Computed values

r2SCAN on HSE06 geometries predicts that Fe on Ga's site next to S on O's site in β-Ga2O3 [C2/m] (charge +2, spin 5/2, on the O site with 3 Ga at a mean 1.91 Å and the Ga site with 6 O at a mean 2.00 Å, about C1 symmetry, nucleus: O with 3 Ga at 1.88 to 2.11 Å and 1 Fe at 1.95 Å, 1.95 Å from the atom with the most spin) (remark: in a test radical the isotropic part was over 25% off the all-electron value) has a ¹⁷O isotropic hyperfine coupling constant of -13.3 MHz and a uniaxial hyperfine constant b of the oxygen-17 nucleus (A∥ = a + 2b) of -3.67 MHz. r2SCAN on HSE06 geometries predicts that the F-H pair (F(O)–Hᵢ) in Mg1 O1 (charge +1, spin 1/2, about C3v symmetry, nucleus: O with 1 H at 1.92 Å and 6 Mg at 2.08 to 2.16 Å, 1.92 Å from the atom with the most spin, mean of 3 alike) (remark: this charge is never the stable one; in a test radical the isotropic part was over 25% off the all-electron value) has a ¹⁷O isotropic hyperfine coupling constant of -82.8 MHz and a uniaxial hyperfine constant b of the oxygen-17 nucleus (A∥ = a + 2b) of -22.7 MHz. DD-PBE0 on HSE06 geometries predicts that the F-vacancy pair (F(O)–V(O)) in tetragonal Hf1 O4 Si1 [I4₁/amd] (charge 0, spin 1/2, about Cs symmetry, nucleus: O with 1 Si at 1.63 Å and 2 Hf at 2.12 to 2.25 Å, 3.03 Å from the atom with the most spin, mean of 2 alike) (remark: this charge is never the stable one) has a ¹⁷O isotropic hyperfine coupling constant of -28.8 MHz, a uniaxial hyperfine constant b of the oxygen-17 nucleus (A∥ = a + 2b) of -6.28 MHz and a local spin population from Voronoi analysis of 0.054 electrons. HSE predicts that Lu on Hf's site next to Sn on Hf's site in monoclinic HfO2 [P21/c] (charge 0, spin 1/2, about C1 symmetry, nucleus: O with 3 Hf at 2.05 to 2.13 Å, 2.76 Å from the atom with the most spin) has a ¹⁷O isotropic hyperfine coupling constant of -2.81 MHz, a uniaxial hyperfine constant b of the oxygen-17 nucleus (A∥ = a + 2b) of -3.72 MHz, a local spin population from Voronoi analysis of 0.020 electrons, a s-orbital spin population in the atom's PAW sphere of 0.001 electrons and a spin-up minus spin-down p occupation in the atom's PAW sphere of 0.018 electrons. HSE gives the C-Ge pair (C(Al)–Ge(Al)) in corundum (Al₂O₃) (charge -1, spin 1/2, about C3 symmetry, nucleus: O with 4 Al at 1.89 to 2.00 Å, 2.67 Å from the atom with the most spin, mean of 3 alike) (remark: this charge is never the stable one) a ¹⁷O isotropic hyperfine coupling constant of -36.6 MHz, a uniaxial hyperfine constant b of the oxygen-17 nucleus (A∥ = a + 2b) of -6.42 MHz, a ¹⁷O quadrupole coupling constant of 2.11 MHz, a η_EFG of 0.38, a local spin population from Voronoi analysis of 0.051 electrons and a s-orbital spin population in the atom's PAW sphere of 0.004 electrons. PBEsol on HSE06 geometries gives the Hf-Ti pair (Hf(Zr)–Ti(Zr)) in baddeleyite (ZrO₂) (charge -2, spin 1, about C1 symmetry, nucleus: O with 3 Zr at 2.11 to 2.20 Å and 1 Ti at 2.26 Å, 2.26 Å from the atom with the most spin) a ¹⁷O isotropic hyperfine coupling constant of 2.39 MHz, a uniaxial hyperfine constant b of the oxygen-17 nucleus (A∥ = a + 2b) of -1.15 MHz, a ¹⁷O quadrupole coupling constant of -0.53 MHz and a local spin population from Voronoi analysis of 0.039 electrons. r2SCAN on HSE06 geometries predicts that the In-Nb pair (In(Sn)–Nb(Sn)) in rutile SnO₂ (charge +1, spin 1/2, about Cs symmetry, nucleus: O with 2 Sn at 2.16 to 2.18 Å and 1 In at 2.28 Å, with the most spin) (remark: in a test radical the isotropic part was over 25% off the all-electron value) has a ¹⁷O isotropic hyperfine coupling constant of -73.6 MHz and a uniaxial hyperfine constant b of the oxygen-17 nucleus (A∥ = a + 2b) of -95.9 MHz. DD-PBE0 on HSE06 geometries gives the Sc-Y pair (Sc(Hf)–Y(Zr)) in Hf1 O4 Zr1 [Pc] (polar orthorhombic phase, Hf and Zr in alternate (001) planes, charge -1, spin 1/2, about C1 symmetry, nucleus: O with 2 Hf at 2.04 to 2.24 Å and 1 Zr at 2.18 Å, 2.45 Å from the atom with the most spin) (remark: this charge is never the stable one) a ¹⁷O isotropic hyperfine coupling constant of -25.9 MHz, a uniaxial hyperfine constant b of the oxygen-17 nucleus (A∥ = a + 2b) of -28.0 MHz, a ¹⁷O quadrupole coupling constant of -2.70 MHz and a local spin population from Voronoi analysis of 0.167 electrons. DD-PBE0 on HSE06 geometries gives Zr on Si's site next to interstitial O in α-quartz SiO2 [P3221] (charge -1, spin 1/2, about C1 symmetry, nucleus: O with 2 Si at 1.59 to 1.62 Å, 2.57 Å from the atom with the most spin) a ¹⁷O isotropic hyperfine coupling constant of -13.9 MHz, a uniaxial hyperfine constant b of the oxygen-17 nucleus (A∥ = a + 2b) of -2.79 MHz, a ¹⁷O quadrupole coupling constant of -5.69 MHz and a local spin population from Voronoi analysis of 0.015 electrons. PBEsol on HSE06 geometries gives a S dopant on an O site (S(O)) in alpha-quartz GeO₂ (charge +1, spin 1/2, about C1 symmetry, nucleus: O with 2 Ge at 1.72 to 1.77 Å, 3.09 Å from the atom with the most spin) (remark: a lower, rearranged state exists) a ¹⁷O isotropic hyperfine coupling constant of 0.68 MHz, a uniaxial hyperfine constant b of the oxygen-17 nucleus (A∥ = a + 2b) of -3.28 MHz, a ¹⁷O quadrupole coupling constant of -7.69 MHz and a local spin population from Voronoi analysis of 0.018 electrons. r2SCAN on HSE06 geometries gives Al on Y's site next to interstitial O in cubic Y2O3 [Ia-3] (charge +1, spin 1/2, on the Y site with 6 O at a mean 2.28 Å, about C1 symmetry, nucleus: O with 1 O at 1.44 Å and 3 Y at 2.24 to 2.37 Å, 3.42 Å from the atom with the most spin) (remark: this charge is never the stable one; in a test radical the isotropic part was over 25% off the all-electron value) a ¹⁷O isotropic hyperfine coupling constant of -6.51 MHz and a uniaxial hyperfine constant b of the oxygen-17 nucleus (A∥ = a + 2b) of -11.8 MHz. r2SCAN on HSE06 geometries predicts that a Pd dopant on a Zn site (Pd(Zn)) in O1 Zn1 (charge -1, spin 1/2, about Cs symmetry, nucleus: O with 4 Zn at 1.98 to 1.99 Å, 3.09 Å from the atom with the most spin) (remark: in a test radical the isotropic part was over 25% off the all-electron value) has a ¹⁷O isotropic hyperfine coupling constant of -26.0 MHz and a uniaxial hyperfine constant b of the oxygen-17 nucleus (A∥ = a + 2b) of -3.65 MHz.